DFT results

## monoclinic Co6C13O12S2 [No. 9]
HSE06 results
calculated minimum vertical gap between the valence and conduction bands: 2.59 eV

## La2SnTe [R-3m], (10-17) surface
r2SCAN+rVV10 results
surface energy σ: 0.83 J/m²

## tetragonal BiIn2La [No. 123]
r2SCAN+rVV10 results
heat of formation: -0.63 eV atom⁻¹

## orthorhombic BiHg2Cs [No. 62]
r²SCAN results
ρ_calc: 8.45 g/cm^3
formation energy with respect to competing phases: 36 meV atom⁻¹
cohesive energy of the solid: 1.26 eV atom⁻¹
electronic DOS g(E_F): 0.15 per eV per atom

## monoclinic FeHf3Si3 [No. 12], (001) surface plane
r²SCAN results
workfunction: 3.98 eV

## Mg2TaIr3 [P-3m1]
r²SCAN results
ρ_calc: 14.75 g/cm^3
formation energy with respect to competing phases: -19 meV atom⁻¹
cohesive energy of the solid: 6.11 eV atom⁻¹

## tetragonal Zn4TcZr5 [No. 123], (001) surface plane
RPBE results
RPBE adsorption energy of O: -2.10 eV
CO adsorption energy (RPBE): -2.73 eV
DFT-RPBE adsorption energy of atomic oxygen minus that of CO: 0.64 eV

## orthorhombic Hf44SrB90 [No. 65]
r²SCAN results
calculated band-gap energy: 0.00 eV

## LaSbOSe2 [P21/m]
the study of doping limits (r2SCAN+rVV10, against HSE06's band edges) results
n-type doping limit below the CBM: -0.58 eV
lowest Fermi level attainable by p-type doping, referenced to the VBM: -0.78 eV

## triclinic W2CuGdO8 [No. 2]
r2SCAN+U results
K_0: 103 GPa

## cubic GaZnNi2 [No. 225]
r²SCAN results
heat of formation: -0.33 eV atom⁻¹

## monoclinic Mo3K2O10 [No. 15]
r²SCAN results
electron polaron level depth (E_CBM − ε_pol): 1.76 eV
energy gain on self-trapping of an excess electron: 0.80 eV
electron self-trapping energy at a metal or metalloid site: 0.80 eV

## Hf2GeN [P63/mmc], (10-12) surface
r²SCAN results
surface energy σ: 1.77 J/m²

## monoclinic NiHf3Ge3 [No. 12], (20-1) surface plane, spin polarisation off
PBEsol results
surface energy σ: 1.70 J/m²

## CsNd2Ag3Te5 [Cmcm], neutral Te vacancy
r2SCAN+rVV10 results
remark: 4f moments left out
change in total cell magnetization due to one vacancy: 0.00 Bohr magnetons

## rhombohedral Bi4SeS2 [No. 166]
r2SCAN+D4 results
heat of formation: -0.28 eV atom⁻¹

## orthorhombic IrFeMg [No. 74]
r²SCAN results
ρ_calc: 9.80 g/cm^3
formation energy with respect to competing phases: 49 meV atom⁻¹
cohesive energy of the solid: 4.74 eV atom⁻¹
electronic DOS g(E_F): 0.55 per eV per atom

## cubic WZr3N6 [No. 206]
r²SCAN results
G: 121 GPa
Young's modulus (Y): 309 GPa

## tetragonal Bi2NdO4Cl [No. 123]
HSE06 results
remark: 4f levels left out
calculated minimum vertical gap between the valence and conduction bands: 2.71 eV
calculated SOC-corrected band gap: 2.11 eV

## cubic GaSc3N [No. 221]
PBEsol results
cell volume per atom: 16.3 Å3/atom

## orthorhombic ZnDyCsTe3 [No. 63]
the study of doping limits (r2SCAN, against HSE06's band edges) results
n-type doping limit below the CBM: 0.37 eV
lowest Fermi level attainable by p-type doping, referenced to the VBM: -0.54 eV

## orthorhombic CuNd4Te3 [No. 65]
r²SCAN results
lowest antisite pair formation energy: 0.03 eV

## monoclinic Zr8O3N2 [No. 12]
r²SCAN results
surface energy of the most stable facet and termination: 1.44 J/m²
WF of the most easily formed facet in its most stable termination: 4.18 eV

## monoclinic VSc8Si7O28 [No. 8]
r2SCAN0 results
cell volume per atom: 11.5 Å3/atom

## HgPt2S3 [R-3m]
r2SCAN+rVV10 results
net magnetization: 0.00 μ_B/atom

## ZrMo2O8 [P-31c]
r2SCAN+D4 results
crystal elongation from the Wulff construction: 1
flatness of the minimum-surface-energy crystal shape: 3.07
Wulff area fraction of the main facet family: 49 %
average surface energy of the equilibrium crystal shape: 0.40 J/m²
E_f of a 5 nm nanoparticle: -2.490 eV atom⁻¹
equilibrium morphology sphericity: 0.72

## trigonal InCo8Zr3 [No. 156], (0001) surface plane
RPBE results
RPBE adsorption energy of H: -0.60 eV
RPBE adsorption energy of S: -2.25 eV
RPBE adsorption energy difference E_ads(H) − E_ads(S): 1.65 eV

## cubic AlCo6Ge [No. 225]
r²SCAN results
calculated band-gap energy: 0.00 eV

## Li2TaNbO6 [R3]
r2SCAN with spin-orbit coupling results
overall weight of one spin axis in the CB-edge spin texture with the r2SCAN meta-GGA: 100 %
valley splitting at the valence band maximum (r2SCAN): 26 meV

## orthorhombic IrSnSe [No. 61]
r²SCAN results
heat of formation: -0.42 eV atom⁻¹

## monoclinic MgBa2Br6 [No. 14]
HSE06 results
calculated band-gap energy: 5.71 eV

## tetragonal Ga4GeSb2Te [No. 121], (102) surface plane
r2SCAN+rVV10 results
semilocal EA: 4.15 eV
ionization potential (semilocal DFT): 4.72 eV